DFT results

## CdRbSbBr₂Cl₄ in C2
DFT (r2SCAN) results
mean nearest-neighbour (NN) distance of chlorine for a coordination number of 2: 2.653 Å
mean nearest-neighbour (NN) distance of bromine for a coordination number of 2: 2.815 Å

## Cs$_4$Sn$_2$Br$_3$ClI$_4$ in C2/m, #12
hybrid DFT (HSE06) results
mean nearest-neighbour (NN) distance of chlorine for a coordination number of 2: 2.801 Å
mean nearest-neighbour (NN) distance of bromine for a coordination number of 2: 2.934 Å

## CaH4O2Cl2 in C2/m
DFT-PBEsol results
mean nearest-neighbour (NN) distance of chlorine for a coordination number of 2: 2.134 Å

## Cs$_2$Ca$_2$H$_2$Cl$_3$F in Fmmm, #69
hybrid DFT (HSE06) results
mean nearest-neighbour (NN) distance of chlorine for a coordination number of 2: 2.777 Å